First-principles data

- Be₂CdSe₃ (Fdd2, no. 43), (0 1 0) face, 17.4 Å thick film: GGA-PBEsol CBM depth below vacuum 3.36 eV
- ZnGaAsS (R3m, no. 160), (112̄0) face, 17.6 Å thick film: SG4 CBM depth below vacuum 3.81 eV
- Rb₂Cu₂HfTe₄ (C2/m, no. 12), (0 1 0) face, 8.3 Å thick film: GGA-PBEsol CBM depth below vacuum 2.84 eV
- Hg₃STe₂ (I4̄m2, no. 119), (1 0 0) face, 4.5 Å thick film: GGA-PBEsol CBM depth below vacuum 4.17 eV
- Pb₂CGe (R3m, no. 160), (112̄0) face, 4.0 Å thick film: PBEsol+D3(BJ) CBM depth below vacuum 3.99 eV
- GaS2 (P-1), sheet, 3 layers: r²SCAN+D3(BJ) CBM depth below vacuum 3.82 eV
- MnSe₂O₅ (C2/c, no. 15), (0 0 1) face, 7.6 Å thick film: HISS CBM depth below vacuum 2.32 eV
- HfNAt, two-dimensional structure: HISS CBM depth below vacuum 3.46 eV